Computed values

compound & space group & case & method & remark & result \\
\hline
NaAgZnSiTe$_4$ & I$\bar{4}$, #82 & - & r²SCAN+D4 & doubtful: it includes the strain energy of another functional's geometry & heat of formation -0.41 eV atom⁻¹ \\
Mg$_4$SiSn & P4/mmm, #123 & - & r2SCAN meta-GGA & - & heat of formation -0.21 eV atom⁻¹ \\
BeAg2I4 & I-42m & - & DFT-LDA & - & theoretical E$_g$^dir 2.182 eV \\
TiTa$_4$ & R$\bar{3}$m, #166 & - & DFT (PBEsol) & - & lowest ω$_{opt}$(Γ) (< 0 if imaginary) 92.02 cm-1 \\
GeSi$_3$C$_3$Sn & Amm2, #38 & - & HSE06 hybrid DFT & - & average volume per atom 13.9 Å³/atom \\
Sn4Ge7Si & P3m1 & - & PET-OMat-S (machine-learned potential) & - & heat of formation 0.09 eV atom⁻¹ \\
V$_2$C & R$\bar{3}$m, #166 & lattice parameters set to Mo$_2$C values & HSE06 hybrid DFT & - & lowest ω$_{opt}$(Γ) (< 0 if imaginary) 197.2 cm-1 \\
V3C2N & Immm & +1% biaxial strain in the (001) plane & DFT (PBEsol) & without LO-TO splitting & highest-frequency Γ mode without LO–TO splitting 692 cm-1 \\
FrMnBr$_3$ & P6$_3$/mmc, #194 & - & DFT (PBEsol) & not the ground state; doubtful & directionally averaged hole effective mass (harmonic mean) 1.141 m0 \\
Mg$_3$Zn$_2$Te$_5$ & I$\bar{4}$m2, #119 & lattice parameters set to Cd$_3$Zn$_2$Te$_5$ values & B1WC & - & theoretical E$_g$^dir 2.389 eV \\
Ca2PtAu & P4/mmm & - & DFT (PBEsol) & - & average volume per atom 21.5 Å³/atom \\
TaMo6 & R-3m & - & HSE06 hybrid DFT & - & average volume per atom 15.7 Å³/atom \\